LaNiIn (space group P-62m) by DFT-r2SCAN -> mean La on-site force constant 80 N/m, mean Ni on-site force constant 43 N/m, mean In on-site force constant 86 N/m
Ag6AlF12 (space group R-3) by DFT-r2SCAN -> mean Ag on-site force constant 114 N/m, mean Al on-site force constant 343 N/m, mean F on-site force constant 84 N/m
tetragonal BaLa₂S₄ (space group #122) by r2SCAN+rVV10 -> mean Ba on-site force constant 106 N/m, mean La on-site force constant 107 N/m, mean S on-site force constant 87 N/m
orthorhombic CaY₂S₄ (space group #62) by DFT-r2SCAN -> mean Ca on-site force constant 66 N/m, mean Y on-site force constant 139 N/m, mean S on-site force constant 104 N/m
orthorhombic CdBeTe₂ (space group #26) by r2SCAN+rVV10 -> mean Cd on-site force constant 86 N/m, mean Be on-site force constant 88 N/m, mean Te on-site force constant 120 N/m
Ag2CdGeTe3Se (space group Cm) by r2SCAN+rVV10 -> mean Ag on-site force constant 56 N/m, mean Cd on-site force constant 67 N/m, mean Ge on-site force constant 160 N/m, mean Te on-site force constant 110 N/m, mean Se on-site force constant 115 N/m
Ag2InAlO4 (space group P-3m1) by DFT-r2SCAN -> mean Ag on-site force constant 134 N/m, mean In on-site force constant 350 N/m, mean Al on-site force constant 207 N/m, mean O on-site force constant 212 N/m
orthorhombic MgHg₂S₃ (space group #44) by r2SCAN+rVV10 -> mean Mg on-site force constant 111 N/m, mean Hg on-site force constant 70 N/m, mean S on-site force constant 121 N/m
orthorhombic Ru₄Si₃ (space group #62) by DFT-r2SCAN -> mean Ru on-site force constant 245 N/m, mean Si on-site force constant 163 N/m
cubic Hf₆Al₆N (space group #227) by DFT-r2SCAN -> mean Hf on-site force constant 180 N/m, mean Al on-site force constant 141 N/m, mean N on-site force constant 159 N/m
trigonal GeSiO₄ (space group #152) by DFT-r2SCAN -> mean Ge on-site force constant 638 N/m, mean Si on-site force constant 748 N/m, mean O on-site force constant 366 N/m
monoclinic LiSbS₂ (space group #15) by DFT-r2SCAN -> mean Li on-site force constant 13 N/m, mean Sb on-site force constant 136 N/m, mean S on-site force constant 84 N/m